Calculated properties

With r2SCAN+rVV10, we obtain for one H2O molecule in amorphous SiO2 (at one cell's lowest site, centred 2.82 Å from the nearest atom of the undisturbed glass, closest contact H to O 2.39 Å, at rest) (remark: a learned potential made the glass) a 7th highest harmonic frequency of the guest (host atoms fixed) of 130 cm-1, a 8th highest harmonic frequency of the guest (host atoms fixed) of 120 cm-1 and a 9th highest harmonic frequency of the guest (host atoms fixed) of 80 cm-1.
With LAK + Boltzmann transport with a constant mean free path, we obtain for L12 GeNi3 in #221 (relaxed using the r2SCAN functional) (remark: not checked against measurements) a three-axis-averaged transverse orbital Δρ/ρ(0) at Bℓ = 100 T nm (ℓ the mean free path) of 0.70 %, a three-axis-averaged transverse orbital Δρ/ρ(0) at Bℓ = 1000 T nm (ℓ the mean free path) of 30 %, a longitudinal orbital magnetoresistance Δρ/ρ at Bℓ = 100 T nm, averaged over three axes of 0.11 % and a longitudinal orbital magnetoresistance Δρ/ρ at Bℓ = 1000 T nm, averaged over three axes of 2.1 %.
Calculations on the dissociation of Nb(O)H3 into Nb(O)H2 and H in the gas phase with PBE0-D3(BJ)//ωB97X-D3(BJ) (remark: not checked against measurements) yield a BDE(0 K) of 2.79 eV.
Calculations on a vacant O site near the interface of SiO2 on Si3N4 (site in the amorphous Si3N4 film, 0.2 Å off interface 1, CN = 2 (Si)) with TASK (remark: one site in one model; shallow levels aren't counted; the carrier is trapped on other atoms nearby) yield an equilibrium charge state for E_F = E_VBM of a-Si3N4 of 0.00 e and a thermodynamically stable charge state for E_F at the a-Si3N4 CBM of -1 e.
Calculations on the reaction Al-O + H2O → Al-OH + H-O of one molecule with one Al-O bond in amorphous Al2SiO5 (at one 1.87 Å bond picked as typical, with the attacked Al bonded to 5 O, and the leaving O to 4 Al at angles of 84°, 123° and 138° to the bond) with PBE0-D3(BJ) on r2SCAN+rVV10 geometries (remark: the same calculation in r2SCAN+rVV10 missed its lab check on reaction energies; a learned potential made the glass; other bonds change too; the search is unsure in glasses with a metal) yield a reaction energy ΔE referenced to the isolated molecule and the bare glass, negative if favorable of 0.65 eV.
Calculations on a P dopant on a N site in β-silicon nitride (lowest-energy configuration for each charge state) with HSE06 (remark: not checked against measurements) yield a hydrostatic strain-induced shift in formation energy for charge state q = 0 at ΔV/V = -1.5% of 264 meV, a hydrostatic strain-induced shift in formation energy for charge state q = 0 at ΔV/V = +1.5% of -266 meV, a strain-induced shift in formation energy under -2% in-plane biaxial strain on (001), charge state q = 0 of 480 meV, a strain-induced shift in formation energy under +2% in-plane biaxial strain on (001), charge state q = 0 of -500 meV, a formation energy at -1% strain under [100] uniaxial stress relative to the unstrained crystal, charge state 0, energetically most favourable orientation of -71 meV and a formation energy at +1% strain under [100] uniaxial stress relative to the unstrained crystal, charge state 0, energetically most favourable orientation of -189 meV.
With r2SCAN, we obtain for wurtzite Al0.75Sc0.25N with Zr on 6.25% of the cation sites and compensating vacancies on 2.08% of the cation sites ((0001) film at 0% biaxial strain, one quasi-random Al32Sc12Zr3N48 cell) (remark: the same calculation in r2SCAN+rVV10 missed its lab check) a thickness coupling coefficient kt² of 19.2 %.
With CCSD(T)//ωB97X-D3(BJ), we obtain for the gas-phase dissociative electron attachment e⁻ + IrF3 → IrF2 + F⁻ (remark: not checked against measurements) a 0 K thermochemical threshold energy of -0.27 eV.